Computed values

With G0W0@ωB97X-D3(BJ)//ωB97X-D3(BJ), we obtain for gaseous Ga(NHMe)3 (name: tris(methylamido)gallium) (remark: not checked against measurements) a binding energy of occupied level 14 (counted from the highest, with levels of like energy grouped) of 27.0 eV. Calculations on gaseous InMeF(dmp) (name: (3-dimethylaminopropyl)fluoro(methyl)indium) with G0W0@ωB97X-D3(BJ)//ωB97X-D3(BJ) (remark: not checked against measurements) yield a binding energy of occupied level 14 (counted from the highest, with levels of like energy grouped) of 17.1 eV, a binding energy of occupied level 15 (counted from the highest, with levels of like energy grouped) of 19.1 eV, a binding energy of occupied level 16 (counted from the highest, with levels of like energy grouped) of 20.6 eV, a binding energy of occupied level 17 (counted from the highest, with levels of like energy grouped) of 21.3 eV, a binding energy of occupied level 18 (counted from the highest, with levels of like energy grouped) of 22.2 eV and a binding energy of occupied level 19 (counted from the highest, with levels of like energy grouped) of 23.2 eV.